{"formula": "B2CS", "case": "sheet", "xc": "DFT (PBE)", "remark": "doubtful", "EA [eV]": 3.28}
{"formula": "Al2NP", "sg": "P3m1", "case": "(11-20) surface, 5.2 Å film", "xc": "DFT (PBE)", "EA [eV]": 3.97}
{"formula": "trigonal ordered Hg0.5Zn0.5S", "sg": "P3m1, trigonal", "case": "(11-20) surface plane, 3.9 Å film", "xc": "AM05", "EA [eV]": 3.42}
{"formula": "tetragonal Sr2ScVO6", "sg": "I4/m, tetragonal", "case": "(100) surface plane, 11.1 Å film", "xc": "DFT-LDA", "EA [eV]": 4.44}
{"formula": "WMo2S3Se3", "sg": "Cm", "case": "sheet, 1 layer", "xc": "HSE06@PBE", "remark": "doubtful", "EA [eV]": 3.53}
{"formula": "trigonal GaAlNAs", "sg": "P3m1, trigonal", "case": "(11-20) surface plane, 3.6 Å film", "xc": "r2SCAN meta-GGA", "EA [eV]": 3.10}
{"formula": "Al4TeSeSO", "case": "sheet", "xc": "HSE06 hybrid DFT", "remark": "doubtful", "EA [eV]": 4.00}
{"formula": "tetragonal ordered Ga0.8Al0.2P", "sg": "I-4m2, tetragonal", "case": "(100) surface plane, 5.8 Å film", "xc": "r2SCAN meta-GGA", "EA [eV]": 5.06}